an As dangling bond (backed by one As, one Ga and one In) with O in place of the As near the interface of Al2O3 on As-terminated In0.5Ga0.5As(001) (1.3 Å into the In0.5Ga0.5As from interface 2, the lower As-terminated (001) face of In0.5Ga0.5As against Al2O3) was studied in HISS (remark: one site in one model; one charge is only metastable; the defect moves or rebonds away from this site; the same calculation in HSE06 missed its lab check), where its (+2/0) charge transition level above the VBM of In0.5Ga0.5As equals -0.57 eV. an As vacancy near the pseudomorphic In0.5Ga0.5As/InP(001) interface (3.7 Å deep in In0.5Ga0.5As from interface 1, site coordinated by 2 Ga and 2 In) was studied in HISS (remark: one site in one model; one charge is only metastable; the defect moves or rebonds away from this site; not converged with the cell's size; the same calculation in HSE06 missed its lab check), where its (-1/-3) charge transition level above the VBM of In0.5Ga0.5As equals 1.27 eV and its (-2/-3) charge transition level above the VBM of In0.5Ga0.5As equals 1.10 eV. an As vacancy near the pseudomorphic In0.5Al0.5As/In0.5Ga0.5As(001) interface (9.5 Å deep in In0.5Ga0.5As from interface 2, site coordinated by 2 Ga and 2 In) was studied in TASK (remark: one site in one model; a metastable level in HSE06; the same calculation in HSE06 missed its lab check), where its (+1/0) charge transition level above the VBM of In0.5Ga0.5As equals 0.69 eV.